Calculated properties

- GaAgPtMg (F-43m, No. 216): PET-OMAD-S (machine-learned potential) (remark: without LO-TO splitting) top optical phonon 254 cm⁻¹
- ZnHgCdTe3 (Imm2, No. 44), -3% biaxial strain in the (001) plane: r2SCAN mean electron mass 0.06 electron masses
- InDyLi2 (Fm-3m, No. 225): PBE spin polarisation near the Fermi level -94.08 %, largest spin moment on one atom 4.603 μB
- double perovskite strontium zinc tungstate (P21/c, No. 14), +1.5% biaxial strain in the (001) plane: HSE06 calculated band gap 4.49 eV
- ordered Hg0.5Zn0.5S (P3m1, No. 156): HSE06 calculated smallest direct gap 1.063 eV
- rhombohedral bismuth iron oxide, +1% uniaxial strain along [0001]: LDA+U (remark: not the ground state) calculated band gap 1.50 eV
- Sn3Ni5K2 (I4/mmm, No. 139): PBE volume 21.1 Å³ per atom
- GaMn (Pm-3m, No. 221): r2SCAN (remark: not the ground state) net moment 0.00 μB per atom
- A15 PbV3: PBEsol (remark: without LO-TO splitting) top optical phonon 241 cm⁻¹
- ordered Mg0.5Zn0.5Te (R3m, No. 160), -0.5% uniaxial strain along [11-20]: HSE06@PBE calculated band gap 2.16 eV
- In3GaSe4 (I-42m): r2SCAN calculated band gap 0.18 eV
- ordered Ta0.5Nb0.5As0.25P0.75 (C2, No. 5), -2% uniaxial strain along [100]: PET-OMat-S (machine-learned potential) energy relative to the unstrained cell 7.207 meV/atom, uniaxial stress, positive in tension -7.144 GPa